{"formula": "InGaZnO4 in a low-density amorphous state at 4.75 g/cm³", "case": "O atom (bonded to 2 Ga and 1 Zn; 2.86 Å from the defect) at an O vacancy (charge 0; the missing O was bonded to 2 Ga and 1 Zn; nearest metals Zn at 1.3 Å, Ga at 1.6 Å, Ga at 1.7 Å, Ga at 3.5 Å and In at 3.8 Å)", "xc": "LAK on r²SCAN geometries", "remark": "such values missed their lab check; a learned potential made the glass", "nuclear quadrupole coupling constant C_Q of ¹⁷O [MHz]": 4.97}